Computed values

bixbyite In₂O₃ [Ia-3], Au-on-In substitution (Au_In), charge +2, on the In site with 6 O at 2.18 Å / r2SCAN meta-GGA (remark: such values missed their lab check) / initial-state O 1s binding-energy shift from the perfect crystal (mean over 6 atoms 2.0 Å from the defect's centre): 1.78 eV
monoclinic HfO2 [P21/c], interstitial Ag, charge +1 / r2SCAN meta-GGA (remark: such values missed their lab check) / initial-state O 1s binding-energy shift from the perfect crystal (one atom 2.1 Å from the defect's centre, the lower in value of 2 sorts there): 0.57 eV / initial-state O 1s binding-energy shift from the perfect crystal (one atom 2.1 Å from the defect's centre, the higher in value of 2 sorts there): 0.63 eV / initial-state O 1s binding-energy shift from the perfect crystal (one atom 2.2 Å from the defect's centre): 0.47 eV / initial-state O 1s binding-energy shift from the perfect crystal (mean over 2 atoms 2.4 Å from the defect's centre): 0.38 eV / initial-state O 1s binding-energy shift from the perfect crystal (one atom 2.6 Å from the defect's centre): 0.31 eV / initial-state O 1s binding-energy shift from the perfect crystal (one atom 2.8 Å from the defect's centre): 0.19 eV
anatase (TiO₂), Al-F pair (Al_Ti–F_O), charge 0 / r2SCAN meta-GGA (remark: such values missed their lab check) / initial-state O 1s binding-energy shift from the perfect crystal (one atom 3.6 Å from the defect's centre): 0.00 eV / initial-state O 1s binding-energy shift from the perfect crystal (one atom 4.4 Å from the defect's centre): 0.22 eV / initial-state O 1s binding-energy shift from the perfect crystal (one atom 4.8 Å from the defect's centre): 0.27 eV
InGaZnO₄ [P2/m], Sn-O pair (Sn_Ga–Oᵢ), Ga and Zn ordered in rows, charge -1 / r2SCAN meta-GGA (remark: such values missed their lab check) / initial-state O 1s binding-energy shift from the perfect crystal (one atom 1.0 Å from the defect's centre): -2.30 eV / initial-state O 1s binding-energy shift from the perfect crystal (one atom 2.1 Å from the defect's centre, the lower in value of 2 sorts there): -0.99 eV / initial-state O 1s binding-energy shift from the perfect crystal (one atom 2.1 Å from the defect's centre, the higher in value of 2 sorts there): -0.93 eV / initial-state O 1s binding-energy shift from the perfect crystal (one atom 2.2 Å from the defect's centre): -0.18 eV / initial-state O 1s binding-energy shift from the perfect crystal (one atom 2.6 Å from the defect's centre): -0.13 eV / initial-state O 1s binding-energy shift from the perfect crystal (one atom 3.0 Å from the defect's centre): -0.01 eV
β-Ga2O3 [C2/m], N on O's site, charge +1, on the O site with 3 Ga at 1.84 to 1.94 Å / r2SCAN meta-GGA (remark: such values missed their lab check) / initial-state O 1s binding-energy shift from the perfect crystal (one atom 1.6 Å from the defect's centre): 3.11 eV / initial-state O 1s binding-energy shift from the perfect crystal (mean over 2 atoms 2.7 Å from the defect's centre): 0.30 eV / initial-state O 1s binding-energy shift from the perfect crystal (mean over 2 atoms 2.8 Å from the defect's centre): 0.33 eV / initial-state O 1s binding-energy shift from the perfect crystal (mean over 2 atoms 3.1 Å from the defect's centre, the lower in value of 2 sorts there): 0.24 eV / initial-state O 1s binding-energy shift from the perfect crystal (mean over 2 atoms 3.1 Å from the defect's centre, the higher in value of 2 sorts there): 0.35 eV / initial-state O 1s binding-energy shift from the perfect crystal (mean over 2 atoms 4.5 Å from the defect's centre): 0.54 eV
α-Al₂O₃, Ru-on-Al substitution (Ru_Al), charge -1 / r2SCAN meta-GGA (remark: such values missed their lab check) / initial-state O 1s binding-energy shift from the perfect crystal (mean over 3 atoms 2.1 Å from the defect's centre, the lower in value of 2 sorts there): -0.75 eV / initial-state O 1s binding-energy shift from the perfect crystal (mean over 3 atoms 2.1 Å from the defect's centre, the higher in value of 2 sorts there): -0.41 eV / initial-state O 1s binding-energy shift from the perfect crystal (mean over 3 atoms 3.3 Å from the defect's centre): -0.38 eV
HfSiO4 [I41/amd], La on Hf's site, charge -1 / r2SCAN meta-GGA (remark: such values missed their lab check) / initial-state O 1s binding-energy shift from the perfect crystal (mean over 4 atoms 2.3 Å from the defect's centre): -0.79 eV / initial-state O 1s binding-energy shift from the perfect crystal (mean over 4 atoms 2.5 Å from the defect's centre): -0.62 eV
α-quartz SiO₂ [P3₂21], F-Ge pair (F_O–Ge_Si), charge -1 / r2SCAN meta-GGA (remark: such values missed their lab check) / initial-state O 1s binding-energy shift from the perfect crystal (one atom 2.3 Å from the defect's centre): -1.37 eV / initial-state O 1s binding-energy shift from the perfect crystal (one atom 2.6 Å from the defect's centre): -1.20 eV / initial-state O 1s binding-energy shift from the perfect crystal (one atom 2.7 Å from the defect's centre): -1.43 eV / initial-state O 1s binding-energy shift from the perfect crystal (one atom 2.8 Å from the defect's centre, the 3rd highest in value of 3 sorts there): -1.50 eV / initial-state O 1s binding-energy shift from the perfect crystal (one atom 2.8 Å from the defect's centre, the 2nd highest in value of 3 sorts there): -1.32 eV / initial-state O 1s binding-energy shift from the perfect crystal (one atom 2.8 Å from the defect's centre, the highest in value of 3 sorts there): -1.24 eV
HfZrO₄ [Pc], vacant Hf site (Va_Hf), polar orthorhombic phase, Hf and Zr in alternate (001) planes, charge -2 / r2SCAN meta-GGA (remark: such values missed their lab check) / initial-state O 1s binding-energy shift from the perfect crystal (one atom 1.7 Å from the defect's centre): 1.01 eV / initial-state O 1s binding-energy shift from the perfect crystal (one atom 2.1 Å from the defect's centre): 1.78 eV / initial-state O 1s binding-energy shift from the perfect crystal (one atom 2.3 Å from the defect's centre): -1.04 eV / initial-state O 1s binding-energy shift from the perfect crystal (mean over 2 atoms 2.4 Å from the defect's centre): -0.92 eV / initial-state O 1s binding-energy shift from the perfect crystal (mean over 2 atoms 2.5 Å from the defect's centre): -0.86 eV / initial-state O 1s binding-energy shift from the perfect crystal (one atom 3.3 Å from the defect's centre): -0.18 eV
rutile SnO₂ [P4₂/mnm], vacancy-vacancy pair (Va_O–Va_Sn), charge -2 / r2SCAN meta-GGA (remark: such values missed their lab check) / initial-state O 1s binding-energy shift from the perfect crystal (mean over 2 atoms 3.7 Å from the defect's centre): -0.01 eV / initial-state O 1s binding-energy shift from the perfect crystal (one atom 3.8 Å from the defect's centre): -0.61 eV / initial-state O 1s binding-energy shift from the perfect crystal (one atom 4.0 Å from the defect's centre): -0.36 eV
C-type Sc₂O₃, F-on-O substitution (F_O), charge +1 / r2SCAN meta-GGA (remark: such values missed their lab check) / initial-state O 1s binding-energy shift from the perfect crystal (mean over 5 atoms 2.7 Å from the defect's centre): 0.31 eV / initial-state O 1s binding-energy shift from the perfect crystal (one atom 3.1 Å from the defect's centre): 0.26 eV / initial-state O 1s binding-energy shift from the perfect crystal (mean over 3 atoms 3.2 Å from the defect's centre): 0.26 eV / initial-state O 1s binding-energy shift from the perfect crystal (mean over 2 atoms 3.4 Å from the defect's centre): 0.24 eV / initial-state O 1s binding-energy shift from the perfect crystal (one atom 4.0 Å from the defect's centre): 0.35 eV / initial-state O 1s binding-energy shift from the perfect crystal (mean over 2 atoms 4.2 Å from the defect's centre): 0.37 eV
wurtzite BeO [P6₃mc], vacancy-vacancy pair (Va_O–Va_O), charge 0 / r2SCAN meta-GGA (remark: such values missed their lab check) / initial-state O 1s binding-energy shift from the perfect crystal (mean over 2 atoms 2.3 Å from the defect's centre): 0.08 eV / initial-state O 1s binding-energy shift from the perfect crystal (one atom 3.3 Å from the defect's centre): -0.05 eV / initial-state O 1s binding-energy shift from the perfect crystal (one atom 3.4 Å from the defect's centre): 0.08 eV / initial-state O 1s binding-energy shift from the perfect crystal (one atom 3.5 Å from the defect's centre): 0.02 eV / initial-state O 1s binding-energy shift from the perfect crystal (mean over 4 atoms 3.9 Å from the defect's centre): 0.06 eV
ZnO, S-Li pair (S_O–Liᵢ), charge +1 / r2SCAN meta-GGA (remark: such values missed their lab check) / initial-state O 1s binding-energy shift from the perfect crystal (mean over 2 atoms 2.3 Å from the defect's centre): 0.60 eV / initial-state O 1s binding-energy shift from the perfect crystal (mean over 2 atoms 2.7 Å from the defect's centre): 0.53 eV / initial-state O 1s binding-energy shift from the perfect crystal (one atom 3.1 Å from the defect's centre): 0.61 eV / initial-state O 1s binding-energy shift from the perfect crystal (one atom 4.0 Å from the defect's centre): 0.32 eV
monoclinic ZrO2 [P21/c], F on O's site next to a vacancy of O, charge +1, on the O site with 4 Zr at 2.15 to 2.27 Å and the O site with 3 Zr at 2.05 to 2.16 Å / r2SCAN meta-GGA (remark: such values missed their lab check) / initial-state O 1s binding-energy shift from the perfect crystal (one atom 2.4 Å from the defect's centre, the lower in value of 2 sorts there): 0.23 eV / initial-state O 1s binding-energy shift from the perfect crystal (one atom 2.4 Å from the defect's centre, the higher in value of 2 sorts there): 0.30 eV / initial-state O 1s binding-energy shift from the perfect crystal (one atom 2.5 Å from the defect's centre): 0.25 eV / initial-state O 1s binding-energy shift from the perfect crystal (one atom 3.0 Å from the defect's centre): 0.44 eV / initial-state O 1s binding-energy shift from the perfect crystal (one atom 3.2 Å from the defect's centre): 0.21 eV / initial-state O 1s binding-energy shift from the perfect crystal (one atom 3.4 Å from the defect's centre): 0.21 eV